compound, space group, system, theory, remark, result
YScIrNi(110) surface, #216, 11.6 Å thick film, HSE06, -, DOS near E_F (about ±0.2 eV) 0.463 states/eV per atom
Ag8Al, I4/mmm, "(001) surface, 4.1 Å film", r²SCAN+SOC, "doubtful: the k-mesh, or the interpolation on it, may be too coarse", DOS near E_F (about ±0.2 eV) 0.254 states/eV per atom
MgMnAu2(110) surface, #123, 11.3 Å thick film, PBEsol, -, DOS near E_F (about ±0.2 eV) 0.454 states/eV per atom; spin polarization P close to the Fermi level -34.46 %; largest local spin magnetic moment μ_spin 4.141 μ_B
Ta4PtNi, -, "(101)-oriented film, ~8 Å thick, outermost Ni replaced by Co", r2SCAN, -, DOS near E_F (about ±0.2 eV) 0.859 states/eV per atom
Ca6AuAg(100) surface, #139, 13.0 Å thick film, vdW-DF2, -, DOS near E_F (about ±0.2 eV) 0.972 states/eV per atom
CrPdP(10-10) surface, #189, 5.5 Å thick film, PBEsol, -, DOS near E_F (about ±0.2 eV) 0.502 states/eV per atom; spin polarization P close to the Fermi level 41.14 %; largest local spin magnetic moment μ_spin 3.229 μ_B
YAgSn, -, "(10-10)-oriented film, ~8 Å thick, outermost Ag replaced by Zn", vdW-DF-C09, -, DOS near E_F (about ±0.2 eV) 0.643 states/eV per atom
L12 ytterbium trialuminide(311) surface, -, 7.6 Å thick film, LDA, -, DOS near E_F (about ±0.2 eV) 0.461 states/eV per atom
ScZr2In3(100) surface, #65, 6.6 Å thick film, HSE06, -, DOS near E_F (about ±0.2 eV) 0.859 states/eV per atom
VMo8, #139, -, LDA (VWN), -, DOS near E_F (about ±0.2 eV) 0.568 states/eV per atom
BaFeP, P4/nmm, "(100) surface, 11.4 Å film", PBEsol, -, DOS near E_F (about ±0.2 eV) 1.004 states/eV per atom
V2Fe(10-10) surface, #164, 14.0 Å thick film, HSE06, -, DOS near E_F (about ±0.2 eV) 0.372 states/eV per atom
NaReF6, Fm-3m, "(001) surface, 8.4 Å film", r2SCAN, "doubtful: the run may have ended in a false, metastable or unconverged electronic or spin state", DOS near E_F (about ±0.2 eV) 0.719 states/eV per atom
ScRhAs, #189, -, HSE03, -, DOS near E_F (about ±0.2 eV) 0.559 states/eV per atom
SrPdNiZn(11-20) surface, #160, 4.3 Å thick film, N12, -, DOS near E_F (about ±0.2 eV) 0.601 states/eV per atom
Y3C, -, "(11-20) film, about 7 Å thick, with Lu for the outermost Y", SG4, -, DOS near E_F (about ±0.2 eV) 0.946 states/eV per atom
Mo3Ag, Cmmm, "(010) surface, 4.3 Å film", PBEsol, -, DOS near E_F (about ±0.2 eV) 0.884 states/eV per atom
VTc(110) surface, #221, 10.6 Å thick film, HSE06, -, DOS near E_F (about ±0.2 eV) 0.459 states/eV per atom
MnCu4In(10-10) surface, #186, 8.4 Å thick film, HSE06, -, DOS near E_F (about ±0.2 eV) 0.331 states/eV per atom; spin polarization P close to the Fermi level -4.29 %
Hf3RuZn2(110) surface, #123, 9.1 Å thick film, HSE06, -, DOS near E_F (about ±0.2 eV) 0.600 states/eV per atom
ZrNbGa, I4/mmm, -, r²SCAN+SOC, -, DOS near E_F (about ±0.2 eV) 0.804 states/eV per atom
MgSc2N(10-10) surface, #194, 11.1 Å thick film, r²SCAN+rVV10, -, DOS near E_F (about ±0.2 eV) 0.828 states/eV per atom
Zr2PdAl2, P4/mbm, "(100) surface, 16.2 Å film", PBEsol, -, DOS near E_F (about ±0.2 eV) 0.629 states/eV per atom
La4Zn3Ga, #166, -, HSE06, -, DOS near E_F (about ±0.2 eV) 0.876 states/eV per atom